First-principles data

TiAuAl in I4mm | MACE-MPA-0 (machine-learned potential) | volume: 16.3 Å³/atom
O$_{6}$SbSr$_{2}$Y in R$\bar{3}$ | r2SCAN | volume: 14.1 Å³/atom
Ga$_{4}$PdSr in Cmcm | SOGGA11 | volume: 21.0 Å³/atom
N$_{5}$Ti$_{3}$Zr$_{2}$ in Immm | PBEsol | volume: 10.4 Å³/atom
CoCu3Ni in Cm | PET-OMat-S (machine-learned potential) | volume: 11.4 Å³/atom
delafossite AgO$_{2}$Sc in R$\bar{3}$m | PBEsol | volume: 13.5 Å³/atom
Cu$_{3}$Pd$_{4}$Sn$_{2}$ in C2/m | PBEsol | volume: 14.7 Å³/atom
Nb6Mo5Ge in Immm | PBEsol | volume: 16.3 Å³/atom
NbSbTi$_{2}$ in P4/mmm | PBEsol | volume: 17.6 Å³/atom
Co$_{2}$NbV in P4/mmm | PBEsol | volume: 12.5 Å³/atom
Cd$_{2}$S$_{2}$SeTe$_{3}$Zn$_{4}$ in Cm | vdW-DF-C09 | volume: 26.5 Å³/atom
V3Ag2 in I4/mmm | MACE-MPA-0 (machine-learned potential) (remark: doubtful: it relaxed to a cell whose proportions differ from the given one's by over 8%) | volume: 15.4 Å³/atom